We ran r²SCAN+rVV10 on CaAs in P6̄2m and found that its mass density is 3.68 g/cm^3, its energy relative to the most stable decomposition products is -35 meV/atom and its E_coh is 3.94 eV per atom.
When the AgAsS₂ (41̄3̄2) surface in R3̄ is calculated with r²SCAN+rVV10, the surface energy γ is 0.44 J/m^2.
When the (100) surface of LaB12 in Fm-3m is calculated with r2SCAN, the surface energy γ is 2.56 J/m^2.
When the (11-20) surface of LiNbO3-type ZnSnO3 in R3c is calculated with PBEsol, the surface energy γ is 1.42 J/m^2.
When delafossite AgScO₂ in R3̄m is calculated with HSE06, of the electrons alone, at long wavelengths, the optical anisotropy Δn is 0.086 and the optical refractive index is 2.188.
We ran DD-r²SCANH with spin-orbit coupling on KBiS₂ in R3̄m and found that its minimum direct energy gap less the fundamental gap with the dielectric-dependent hybrid DD-r²SCANH is 0.29 eV.
When the Ta₆C₅ (131) surface in C2/m is calculated with r2SCAN, the ΔE_F* (r2SCAN) is -1.649 eV.
When BaCaTi₂O₆ in Amm2 is calculated with r2SCAN, the enthalpy of formation is -3.41 eV per atom.
We ran r²SCAN+rVV10 on the (131) surface of Tl2PbSb in Pbcm and found that its work function φ is 3.88 eV.
We ran r2SCAN on Fe₆Co in R3̄m and found that its elongation ratio of the Wulff shape is 1.011, its flatness of the Wulff polyhedron is 1, its fractional area of the dominant set of symmetry-equivalent faces on the Wulff polyhedron is 16 %, its mean specific surface energy of the Wulff polyhedron is 2.64 J/m^2, its formation energy E_f of 5 nm NPs is 0.163 eV per atom and its sphericity of the Wulff shape is 0.98.
When Mg₄Cu in I4/m is calculated with r2SCAN, the enthalpy of formation is -0.01 eV per atom.
When In₇SbSi₈O₂₈ in C2 (wavelength: 310, thickness: 1000, diameter: 30, bias: 2, gap: own, bands: semilocal) is calculated with AMSET (on r²SCAN's bands), the photodiode electron mobility μ_n is 21.8 cm²/(V s) and the μ_h (photodiode) is 0.4 cm²/(V s).
When HgIn2Se4 in I-4 is calculated with r²SCAN+rVV10, the modulus of elasticity in shear is 16 GPa and the E-modulus is 41 GPa.
When Sr₂AlNbO₆ in Fm3̄m is calculated with r²SCAN+rVV10, the calculated direct gap E_g^dir is 3.50 eV.
We ran r²SCAN+rVV10 on BaNi₂Sb₂ in C2/m (remark: another defect is cheaper) and found that its formation energy E_f of the most favorable swap defect between two different elements is 2.73 eV.
When Fe₂Al₃Si in Fd3̄m is calculated with r2SCAN, the K_0 is 135 GPa.